First-principles data

| Crystal | Symmetry | Case | Theory | Remark | Result |
|---|---|---|---|---|---|
| clean Ir(111) surface | - | C atom (bonded to 3 H and C) of intact adsorbed (1,5-cyclooctadiene)(ethylcyclopentadienyl)iridium, adsorbate coverage of 0.63 per nm² | PBEsol ΔSCF on r²SCAN+rVV10 geometries | not checked against measurements; partly dissociated, with a bond stretched by over 18%; a charge-transfer final state, so the main line may lie higher | core-level C 1s binding-energy shift (relative to C bonded to 3 H and C in gaseous Ir(EtCp)(cod), after adding the adsorbate-free surface's work function) -0.11 eV |
| indium phosphide | - | pair made of N incorporated on the P sublattice and the In vacancy, charge -3, C3v symmetry, local vibrational mode: the highest of 2, 2-fold degenerate | r2SCAN | - | vibrational frequency in the harmonic approximation 578 cm-1; harmonic mode frequency ω (64-site supercell, Brillouin zone sampled at one point) 580 cm-1; harmonic wavenumber after ¹⁴N → ¹⁵N isotopic substitution at the defect N atom 559 cm-1 |
| diamond cubic Si | Fd-3m | S on Si's site next to Sb on Si's site, in its lowest form at each charge | r2SCAN | - | algebraically smallest eigenvalue of P$_{ij}$, the elastic dipole tensor, in the 0 charge state (positive if the crystal expands) 2.8 eV; P$_2$ (q = 0), elastic dipole tensor eigenvalue with P$_1$ ≤ P$_2$ ≤ P$_3$ (positive for expansion) 2.8 eV; largest eigenvalue of the defect force-dipole tensor at charge 0 (positive when the defect expands the lattice) 12.4 eV |
| adsorbate-free AlN(10-10) | - | ordered monolayer of the phosphonic acid C2H7O3P (R-PO(OH)2 → RPO3H* + H*, R = ethyl, H* on a surface anion), 1-molecule cell, 3.24 molecules/nm² | rev-vdW-DF2 | not checked against measurements; protons moved, so the layer isn't quite the equation's product | ΔE$_{rxn}$ per molecule (vs uncoated surface + gas, negative if favourable) -6.70 eV; monolayer formation energy per unit area from the uncoated surface and the gas (negative if favourable) -21.7 eV/nm² |